P at a vacancy trap on the N sublattice of cubic hafnium(III) nitride [Fm-3m, No. 225] (phosphorus with 6 Hf in its first coordination shell) was studied in DFT-r2SCAN, where its shortest P-Hf interatomic distance equals 2.39 angstrom and its distance from P to the nearest ideal N lattice site (vacant) equals 0.00 angstrom.

Within DFT-HSE06, the complex formed by a N-site vacancy and substitutional Be on the Al site in aluminium nitride (charge +1, spin 1/2, about Cs symmetry, nucleus: N with 4 Al at 1.84 to 1.91 Å, 1.84 Å from the atom with the most spin, mean of 2 alike) is found to have an integrated p spin density inside the atomic PAW sphere of 0.019 electrons.

an added Co atom in a-Sc₂O₃ (q = 0, average of the lowest-energy sites of the cells) was studied in DFT-r2SCAN (remark: a learned potential made the glass), where its net atomic charge of Co from Bader analysis equals 0.30 e and its total spin moment M_tot equals 1 μB.

gaseous SiCpCl3 (name: trichloro(cyclopentadienyl)silane) was studied in G0W0@ωB97X-D3(BJ)//ωB97X-D3(BJ), where its binding energy of occupied level 1, counted from the highest, with levels of like energy grouped equals 8.9 eV, its binding energy of occupied level 2, counted from the highest, with levels of like energy grouped equals 10.6 eV, its binding energy of occupied level 3, counted from the highest, with levels of like energy grouped equals 11.7 eV, its binding energy of occupied level 4, counted from the highest, with levels of like energy grouped equals 12.1 eV, its binding energy of occupied level 5, counted from the highest, with levels of like energy grouped equals 12.2 eV and its binding energy of occupied level 6, counted from the highest, with levels of like energy grouped equals 12.7 eV.

C on S's site next to N on S's site in 2H-MoS2 [P63/mmc] (2H polytype, at the measured lattice, charge -1, C3v symmetry, local vibrational mode: the highest of 4, 2-fold degenerate) was studied in DFT-r2SCAN, where its mode kinetic energy fraction on the defect C equals 0.92, its squared amplitude of the normalized mass-weighted eigenvector on a Mo atom 2.02 Å from the defect C, largest of 3 such values equals 0.03, its 2nd largest fractional contribution to the mode kinetic energy among the 3 Mo neighbours 2.02 Å away from the C of the defect equals 0.02 and its fraction of the mode's kinetic energy on a Mo atom 2.02 Å from the defect's C atom (3rd largest fraction among 3 such atoms) equals 0.02.

Within DFT-r2SCAN, a Zn atom (bonded to 4 O; 2.54 Å from the defect) at interstitial H (charge -1; as a hydroxyl; nearest metals Zn at 2.4 Å, Zn at 2.4 Å, Zn at 2.5 Å, Zn at 2.6 Å and Zn at 2.6 Å) in a-InZnO (In:Zn = 1:5) (remark: such values missed their lab check; a learned potential made the glass; it may ionize in a larger cell; metals trap two of the electrons, and in HSE06 such forms are almost never as stable as charge +1; includes a lasting rearrangement of the glass) is found to have a nuclear quadrupole coupling constant C_Q of ⁶⁷Zn of 17.9 MHz and a quadrupolar asymmetry parameter ηQ of 0.04.

the gas-phase ligand exchange SiH2(CH3)2 + SiH4 → SiH3CH3 + SiH3CH3 was studied in transition-state theory with Eckart tunneling on ωB97M-V//ωB97X-D3(BJ) (remark: not checked against measurements), where its log10 of the per-collision reaction probability at 100 °C in the high-pressure limit equals -45.0, its log10 of the per-collision reaction probability at 200 °C in the high-pressure limit equals -36.4, its log10 of the per-collision reaction probability at 300 °C in the high-pressure limit equals -30.8 and its log10 of the per-collision reaction probability at 400 °C in the high-pressure limit equals -26.8.

Within RPBE on r²SCAN geometries, K impurity in hexagonal tungsten monocarbide [P-6m2, No. 187] (rich limits from the elemental reference phases or the onset of spontaneous vacancy formation, neglecting secondary compound phases) (remark: the same calculation in r2SCAN missed its lab check; may not be converged with the cell's size; this route is in doubt) is found to have an equilibrium activation energy Q for diffusion via W vacancies in the W-rich limit, measured from its lowest-energy site of 7.88 eV and an equilibrium activation energy Q for diffusion via W vacancies in the C-rich limit, measured from its lowest-energy site of 7.47 eV.

Within rev-vdW-DF2, the band of the bend of OH bonded to Si (the 3rd highest in wavenumber of 6 such; one mode per cell) at the reacting site before the step Si-O-H* + HfCl4 → Si-O-HfCl3* + HCl (earlier: SiCl4 binds at O-H and loses Cl as HCl, then H2O replaces the grafted group's Cl with OH, releasing HCl (three times)) on hydroxylated α-cristobalite SiO₂(101) (single silanols, 4.9 OH/nm²) (lateral cell size 1.6 nm²) (remark: not checked against measurements) is found to have a surface-normal component of the infrared intensity per cell of 15 km/mol.

Within r²SCAN+rVV10, the reaction O-H* + ZnEt2 → O-ZnEt* + C2H6 (first ligand exchange) on hydroxylated rutile SnO₂(110) with terminal OH at 4.7 nm⁻² and bridging OH at 4.7 nm⁻² (1.29 nm² slab cell) (remark: charge probably enters the slab's conduction band, so it's sensitive to the k-mesh and method; sensitive to the slab's thickness; the path was followed in a higher electronic state; the surface has already gained unpaired spins) is found to have a zero-point correction to Ea from the adsorbed state of -0.11 eV and a ΔZPE_ads before reaction of -0.02 eV.

Within DFT-r2SCAN, grain boundary diffusion of Cu along the Σ5 (210)[001] symmetric tilt grain boundary in fcc Ir (remark: this method missed its lab check) is found to have a Q = E_f + Em along [001] (E_f = 0 if no defect must form) of 2.23 eV, a Q = E_f + Em along [1-20] (E_f = 0 if no defect must form) of 2.85 eV, an activation energy in the easiest direction minus the bulk value of -1.79 eV and an Ea,gb(min) − Ea,bulk + ΔE_seg of -2.01 eV.

Within r²SCAN on r²SCAN+rVV10 geometries, one H2 molecule in glassy GeSe₂ (remark: not checked against measurements; a learned potential made the glass) is found to have an incorporation energy at the lowest-energy site (relative to the isolated gas species, negative if bound, median of 5 supercells) of -0.03 eV.

Within PBEsol ΔSCF on r²SCAN geometries, the complex formed by an Y-site vacancy and substitutional Hf on the Y site in bixbyite yttrium sesquioxide (charge -2, on the Y site with 6 O at 2.28 Å and the Y site with 6 O at 2.25 to 2.33 Å, atom: O with 1 Hf at 2.07 Å, 2 Y at 2.18 to 2.19 Å and 1 O at 2.69 Å, 2.1 Å from the defect) (remark: such values missed their lab check) is found to have an O 1s core-level shift relative to the perfect crystal of -0.76 eV.

Within LC-ωPBE-D3(BJ)/SMD//B3LYP-D4, the aqueous cleavage of the Si-Ge bond of Si(GeH3)(OH)F-GeH3 (a cluster model of SiGe) by HF (3 further explicit waters, etchant at 1 mol/L, associative path) (remark: this method missed its lab check) is found to have a Gibbs energy change ΔG for forming the prereaction complex from the separated reactants at 25 °C of 16.5 kJ/mol, a Gibbs activation energy ΔG‡ of TS1 measured from the separate reactants (2 H transfers with formation of the Si-F bond, 25 °C) of 39.4 kJ/mol, a Gibbs free energy of the first intermediate (adduct) relative to the separated reactants at 25 °C of 28.5 kJ/mol, a G(TS2) − G(separated reactants) for the Si–Ge bond-breaking step at 25 °C of 79.7 kJ/mol, a relative free energy of the bond-cleaved second intermediate bearing a new group on its center (25 °C, sum of isolated reactants set to zero) of 61.3 kJ/mol and a Gibbs energy ΔG of the post-reactive complex relative to the reactants at infinite separation (25 °C) of -85.9 kJ/mol.

Within ωB97M-V//ωB97X-D3(BJ), the gas-phase dissociative electron attachment e⁻ + Fe(acac)3 → Fe(acac)2 + acac⁻ (acac: acetylacetonato) (remark: not checked against measurements) is found to have a reaction threshold energy from thermochemistry at 0 K of -0.64 eV.

Within G0W0@ωB97X-D3(BJ)//ωB97X-D3(BJ), gaseous Ru(C6H6)(chd) (name: (benzene)(1,3-cyclohexadiene)ruthenium) (remark: not checked against measurements) is found to have a binding energy of occupied level 1, counted from the highest, with levels of like energy grouped of 6.8 eV, a binding energy of occupied level 2, counted from the highest, with levels of like energy grouped of 7.1 eV, a binding energy of occupied level 3, counted from the highest, with levels of like energy grouped of 7.7 eV, a binding energy of occupied level 4, counted from the highest, with levels of like energy grouped of 7.8 eV, a binding energy of occupied level 5, counted from the highest, with levels of like energy grouped of 8.3 eV and a binding energy of occupied level 6, counted from the highest, with levels of like energy grouped of 10.3 eV.

Within LAK on r²SCAN geometries, an O atom (neighbours Zn at 1.95 Å (which has 4 O), In at 2.18 Å (5 O), In at 2.20 Å (4 O), In at 2.20 Å (5 O); 2.47 Å from the defect) at interstitial H (charge -1; as H on metal; nearest metals In at 1.9 Å, In at 2.0 Å, Zn at 2.5 Å, In at 3.0 Å and In at 3.6 Å) in amorphous In-Ga-Zn oxide (In:Ga:Zn = 10:1:1) (remark: such values missed their lab check; a learned potential made the glass; usually not the lowest form at this charge) is found to have a ¹⁷O quadrupole coupling C_Q (eQV_zz/h) of -0.89 MHz and a quadrupolar asymmetry parameter ηQ of 0.89.

Within DFT-PBEsol, a 5-atom Zn cluster on bare tetragonal W2N(001), of the β-Mo2N type (unreacted with the surface) (remark: the same calculation in r2SCAN+rVV10 missed its lab check; the surface is metastable, as it has a lower form) is found to have an E(heaped or upright) − E(flat-lying) of 1.68 eV.

Within DFT-PBEsol, P diffusion along the coincidence interface of Cu(111) with N-terminated WC-type TaN(0001) (4:3 coincidence cell, rotation angle 30°, TaN strained by -0.6% and -0.6%) (remark: the same calculation in r2SCAN missed its lab check; an idealized interface) is found to have a P_Cu–V_Cu pair migration barrier along [-101] of 1.41 eV and a P_Cu–V_Cu pair migration barrier along [1-21] of 1.41 eV.

I at a vacancy trap on the Al sublattice of cubic trinickel aluminide [Pm-3m, No. 221] (I coordination: 12 Ni, incl. E_f(V_Al) vs. elemental Al, I source: HI, H₂ released) was studied in r²SCAN+rVV10 on rescaled r²SCAN geometries (remark: not checked against measurements; run without spin, though r2SCAN would give the crystal moments), where its solution energy without ZPE correction equals 3.66 eV and its energy of dissolution (r2SCAN ZPVE included) equals 3.68 eV.

An O atom (bonded to 2 In and 2 Zn; 2.43 Å from the defect) at an O vacancy (charge +2; the missing O was bonded to 3 In and 1 Zn; nearest metals In at 2.2 Å, Zn at 2.2 Å, In at 2.5 Å, In at 2.5 Å and Zn at 3.2 Å) in a-InZnO (In:Zn = 1:2) was studied in LAK on r²SCAN geometries (remark: such values missed their lab check; a learned potential made the glass; includes a lasting rearrangement of the glass; the sign means little, as η is near 1), where its ¹⁷O quadrupole coupling C_Q (eQV_zz/h) equals 2.41 MHz.

F-decorated O vacancy near the interface of amorphous La₂O₃ on amorphous SiO₂ (distance from interface 1 into the amorphous La₂O₃: 0.5 Å) was studied in DFT-HSE06 (remark: one site in one model; this method missed its lab check), where its isotropic 29Si hyperfine splitting constant of the atom bearing the most spin density, in the 0 charge state equals -885.5 MHz.

S diffusion along the Σ13 (320)[001] symmetric tilt grain boundary in fcc Cu was studied in DFT-PBEsol (remark: the same calculation in r2SCAN missed its lab check; may depend on the cell's width), where its migration activation energy Em of interstitial(cy) S parallel to [001] equals 1.05 eV and its migration activation energy Em of interstitial(cy) S parallel to [2-30] equals 1.41 eV.

Within r²SCAN+rVV10, a single Si atom with free-standing graphene containing a 21.8° tilt boundary of 5- and 7-membered rings (at the transition state for permeation) (remark: bonds of the sheet break open) is found to have a distance from the midplane of the sheet of 0.61 angstrom, a net atomic charge of Si from Bader analysis of 2.73 e, an atomic magnetic moment of Si, integrated over the PAW sphere of 0.00 μB, a minimum interatomic distance d_min between guest silicon and the sheet's carbon of 1.79 angstrom, a maximum displacement d_max of any atom in the sheet of 1.70 angstrom and a host-sheet strain energy E_strain of 12.01 eV.

Co on B's site in BN [F-43m] (net spin 2 μB at charge 0 and 3 μB at charge -1) was studied in DD-r²SCAN, where its generalised configuration coordinate offset ΔQ between the 0 and -1 charge states equals 0.65 amu^½ Å and its maximum atomic displacement between charge states 0 and -1 equals 0.09 angstrom.

Within r²SCAN+rVV10, the band of the symmetric B-Cl stretch of Cl bonded to B (mixed with the Si-B stretch of B bonded to two Cl and Si; motion of the slab's own bonds; the lower in wavenumber of 2 such; one mode per cell) at the reacting site after the step Si-H* + BCl3 → Si-BCl2* + HCl on hydrogen-terminated silicon (100)-(2×1) with one hydrogen atom at each end of every dimer (lateral cell size 1.2 nm²) (remark: not checked against measurements; the product may have lower forms; less sure, as it couples to atoms that were held) is found to have a surface-normal component of the infrared intensity per cell of 3.3 km/mol.

Within RPBE//rev-vdW-DF2, the reaction IrCl(CO)3* → IrCl(CO)2* + CO* on Si-terminated IrSi(011) (axes b < a < c) precovered with 3.8 N(CH3)2 per nm² (1.57 nm² cell) (remark: the saddle has no imaginary mode on a rigid slab; any barrier to entering the layer is left out; the top lies below the separated reactants or products) is found to have an ETS − E(gas-phase reactant) of 0.44 eV.

A C atom (bonded to 3 H and C) of intact adsorbed EtOH on amorphous Ta₂O₅ with a surface OH density of 4.7 nm⁻² (at a coverage of 0.79/nm²) was studied in r²SCAN on r²SCAN+rVV10 geometries (remark: one small patch, and a learned potential made the glass; the surface is metastable, as it has a lower form), where its Q_Bader of C (ground state) equals 0.01 e, its final-state partial charge on C from Bader analysis, including the charge of the core hole equals -1.11 e and its Bader electron gain ΔN of the adsorbate in response to core ionization (overestimates the transferred charge) equals 0.09.

Within DFT-HSE06, the complex formed by substitutional Ta on the Hf site and substitutional Ga on the Hf site in hafnium zirconate [Pc, No. 7] (polar orthorhombic phase, Hf and Zr in alternate (001) planes, charge -1, spin 1/2, about C1 symmetry, nucleus: Ta with 7 O at 1.98 to 2.33 Å, part of the defect and with the most spin) (remark: transition-metal guests' couplings missed their lab check; much of the isotropic part may be the PAW potential's error; the PAW potential made test molecules' isotropic parts too large; the orbital term is left out, and may be large; the isotropic part lacks core polarization; in a test radical the isotropic part was over 25% off the all-electron value) is found to have a ¹⁸¹Ta principal hyperfine constant of smallest magnitude of -375 MHz, a tantalum-181 hyperfine A-tensor principal value of intermediate magnitude of -408 MHz and a ¹⁸¹Ta hyperfine tensor principal value of largest magnitude of -620 MHz.

the reaction Ru(C6H6)(chd)* → Ru(cyclo[CH2CHCHCHCHCH])(C6H6)* + H* on Al-terminated RuAl(100) precovered with 16.1 H per nm² (1.61 nm² cell, chd: 1,3-cyclohexadiene) was studied in harmonic transition-state theory on RPBE//rev-vdW-DF2 (remark: DFT didn't follow the whole path; may be too fast, as any rise to the separated fragments isn't counted), where its log₁₀ of the forward rate constant kf (s⁻¹) at 200 °C equals -8.2, its log₁₀ of the forward rate constant kf (s⁻¹) at 300 °C equals -4.5 and its log₁₀ of the forward rate constant kf (s⁻¹) at 400 °C equals -1.9.

A free-standing 0.65 nm diameter [111] nanowire of TaN [Fm-3m] (24 atoms per repeat, as Ta12N12, 300 K, current along the wire) was studied in DFT-r2SCAN (remark: not checked against measurements; partly reconstructed from the ideal cut; magnetic here, unlike the bulk, perhaps spuriously; functionals differ widely on its moments; another spin state competes), where its ballistic conductance Gb with EF shifted by -0.2 eV equals 0.489 G₀, its ballistic conductance Gb with EF shifted by -0.1 eV equals 0.0967 G₀, its ballistic conductance Gb with EF shifted by +0.1 eV equals 0.184 G₀ and its ballistic conductance Gb with EF shifted by +0.2 eV equals 0.725 G₀.

An O atom (bonded to 2 In and 2 Zn; 2.67 Å from the defect) at an O vacancy (charge 0; the missing O was bonded to 3 In and 1 Zn; nearest metals In at 2.0 Å, Zn at 2.4 Å, In at 2.5 Å, In at 2.5 Å and In at 3.0 Å) in amorphous mixed oxide of indium, gallium and zinc in the atomic proportions 1:3:6 was studied in DFT-r2SCAN (remark: not checked against measurements; a learned potential made the glass; it may ionize in a larger cell; with the core hole its sign may differ), where its initial-state O 1s core-level shift (CLS) from the mean O binding energy in the defect-free film equals 0.52 eV and its initial-state contribution to the O 1s binding energy shift, referenced to the same atom with no defect present equals 0.31 eV.